Cl substituting for O in monoclinic lithium nitrate [C2/c, #15] (on 1 of 18 sublattice sites) was studied in DFT (LDA), where its total spin moment m$_{s}$ of the cell equals 1 Bohr magnetons and its maximum local spin moment equals 0.365 Bohr magnetons. Within r²SCAN+rVV10, Si$_{\mathrm{As}}$ (site 1 of 3) in Pb$_{2}$As$_{3}$O$_{6}$Br [P2$_{1}$/m, no. 11] (substitution level 1/12) is found to have a total spin moment m$_{s}$ of the cell of 1 Bohr magnetons. Within r²SCAN+D3(BJ), Ca$_{\mathrm{Ta}}$ in Ta$_{2}$Ba$_{4}$O$_{9}$ [P6$_{3}$/m, no. 176] (substitution level 1/4) is found to have a total spin moment m$_{s}$ of the cell of 3 Bohr magnetons and a maximum local spin moment of 0.938 Bohr magnetons. Gd substituting for Ba in Ba2BiTaO6 [R-3] (1 in 8) was studied in DFT-PBEsol, where its total spin moment m$_{s}$ of the cell equals 6 Bohr magnetons and its maximum local spin moment equals 6.802 Bohr magnetons.